Calculated properties

At the r2SCAN+rVV10 level, a rearranged form of bare monoclinic HfO2(001), after replacing 2.8 O per nm² by 2 F each (1.05 nm² cell) (remark: from a provisional projection) shows a pre-modification mean ICOHP of the back bonds to O that survive, at surface Hf that becomes bonded to 2 added F of -5.08 eV and a mean ICOHP of the intact Hf–O back bonds after modification, for surface Hf bonded to 2 added F of -5.18 eV.